Simulation summary

r2SCAN+rVV10 run on rhombohedral FeBiO3 in No. 161, substitutional As on the Fe site, 1 in 8 finished: total magnetic moment per cell = 5 μ_B, maximum site-projected spin moment = 3.901 μ_B
r2SCAN+D3(BJ)-ATM run on RuThSi3 in No. 107, substitutional Al on the Si site (4-fold site), 1 in 15 finished: density of states within about 0.4 eV of the Fermi energy = 0.346 states/eV per atom
r2SCAN+rVV10 run on Ge3NO4F3 in No. 146 finished: average volume per atom = 16 Å³/atom
HSE06 run on SnHgAg2Se4 in No. 31, substitutional Au on the Hg site, 1 in 4 finished: calculated widest band gap in the vicinity of the Fermi level = 0.339 eV, calculated E_LUMO − E_HOMO = 0.000 eV
r2SCAN run on InLa5Te4 in No. 87, neutral La vacancy (next to 1 In and 5 Te), 30-atom cell finished: average nearest-neighbor outward relaxation at the defect site = -0.008 Å, largest atomic shift in the host crystal = 0.038 Å
BLYP run on Mo6Ta5Zr(001) slab in No. 71, 20.4 Å film finished: E_vac − EF = 3.8 eV
DD-r2SCANH run on CaSrBa2Se4 in No. 10 finished: calculated widest band gap in the vicinity of the Fermi level = 3.447 eV, calculated E_LUMO − E_HOMO = 3.447 eV
mBEEF run on Pt4HfSe10 in No. 164 finished: density of states within about 0.4 eV of the Fermi energy = 0.127 states/eV per atom
r2SCAN run on stannite HgCu2GeTe4(100) slab, 9.2 Å film finished: ionization energy = 4.9 eV
SOGGA run on GaNiYb(001) slab in No. 62, 3.7 Å film (remark: 4f levels left out) finished: calculated E_gap = 0.0 eV
r2SCAN+SOC run on AlAuCa(100) slab in No. 129, 19.3 Å film finished: calculated E_gap = 0.0 eV
r2SCAN run on Sr3Cu4As4 in P-3m1, La substituting for Sr (site 2 of 2), 1 in 9 finished: ΔE_sub = -0.9 eV
PET-OMat-S (machine-learned potential) run on B8P6SbAs in No. 38 finished: K0 = 138 GPa
r2SCAN+D3(BJ) run on Bi5SbSe2Te7 in No. 8 finished: electron effective mass m* = 0.12 m_e
r2SCAN run on MoLuRa2O6 in No. 225 finished: average volume per atom = 15 Å³/atom
PBEsol run on Zn2IrTi in No. 216, substitutional Ta on the Ti site, 1 in 8 finished: ΔE_sub = 0.6 eV
HSE06 run on SnGa2MgN4 in No. 121, substitutional Ge on the Sn site, 1 in 4 finished: calculated widest band gap in the vicinity of the Fermi level = 2.647 eV, calculated E_LUMO − E_HOMO = 2.647 eV
PBEsol+DMFT run on Ni2SbTe3 in P-3m1 finished: max. long-lived d moment (PM state) = 0.112 μ_B, instantaneous d-shell moment (maximum over sites) = 1.006 μ_B
PBEsol+SOC run on ReTl2Cl2Br4(110) slab in No. 12, 5.7 Å film (remark: not the ground state) finished: calculated E_gap = 0.6 eV
HISS run on FePt4 in I4/m, (110) surface, 8.7 Å film (remark: doubtful: the cells may be in different spin or electronic states, so their differences needn't come from the stated change) finished: net magnetization = 1.1 Bohr magnetons per atom
r2SCAN+rVV10 run on α-SnO, substitutional Fe on the Sn site, 1 in 16 finished: ΔE_sub = 0.8 eV
HSE12s run on InPtRhSc(100) slab in No. 119, 12.8 Å film finished: calculated E_gap = 0.0 eV
r2SCAN+D3(BJ)-ATM run on AlNb4GeC2(11-20) slab in No. 187, 7.9 Å film finished: surface energy γ = 2.7 J/m²
MACE-MPA-0 (machine-learned potential) run on palmierite-type Nb2Ba3O8 in No. 166, substitutional Ge on the Nb site, 1 in 4 finished: ΔE_sub = 4.2 eV